Simulation summary

r2SCAN with a full core hole run on amorphous In-Ga-Zn-O (In:Ga:Zn = 2:3:1), O atom (neighbours Zn at 1.98 Å (which has 4 O), In at 2.11 Å (5 O), In at 2.11 Å (6 O)), defect-free, melt-quenched sample 8, broadened by 1 eV, energy scale aligned to the experimental peak of ZnO (remark: such values missed their lab check; a learned potential made the glass) finished: energy of the 5th of 5 peaks in the oxygen K-edge X-ray absorption spectrum = 544.0 eV
PBE0-D3(BJ) run on the gas-phase reaction Ni(MeCp)2 + NH3 → Ni(MeCp)(NH2) + MeCpH (remark: not checked against measurements) finished: ΔS of reaction at T = 298 K and p = 1 bar = 42 J/(mol K)
PBEsol ΔSCF on r2SCAN+rVV10 geometries run on bare Co(0001), surface Co atom (bonded to 9 Co, and to Cl of the adsorbate; 0.1 Å above the adsorbate-free surface's top heavy atom; one of 2 alike) beside the adsorbed product of the step BCl3 → BCl2* + Cl*, coverage 1.19 per nm² (remark: its lab check passed, but had no case like this; the product may have lower forms; about the mean of a spin-split line) finished: XPS chemical shift of Co 2p3/2 from the substrate component = -0.19 eV
rev-vdW-DF2 run on saddle-point configuration for an inward N hop at the (Al,Ni)-terminated NiAl(110) surface, weakest-bound atom of a 5.7 atoms/nm² N adlayer (4 per supercell), between its preferred adsorption site and its preferred subsurface site in the top 2.15 Å, others still adsorbed finished: frequency ν of the softer of the two N vibrations perpendicular to the diffusion path, host held fixed = 540 cm^-1, N vibrational frequency (higher of two transverse modes, frozen lattice) = 599 cm^-1